Compound & Case & Theory & Remark & Initial-state ΔBE(O 1s) vs. defect-free crystal (single atom at r = 2.2 Å from defect center) [eV] & Initial-state ΔBE(O 1s) vs. defect-free crystal (single atom at r = 2.3 Å from defect center) [eV] & Initial-state ΔBE(O 1s) vs. defect-free crystal (single atom at r = 2.4 Å from defect center) [eV] & Initial-state ΔBE(O 1s) vs. defect-free crystal (single atom at r = 2.7 Å from defect center) [eV] & Initial-state ΔBE(O 1s) vs. defect-free crystal (single atom at r = 2.9 Å from defect center) [eV] & Initial-state ΔBE(O 1s) vs. defect-free crystal (single atom at r = 3.1 Å from defect center) [eV] \\
\hline
monoclinic hafnium(IV) oxide & defect pair of hafnium-site calcium and oxygen-site fluorine, charge state -1, at the O site coordinated by 3 Hf at 2.04–2.14 Å & r2SCAN & such values missed their lab check & -0.47 & -0.77 & -0.68 & -0.69 & -0.64 & -0.09 \\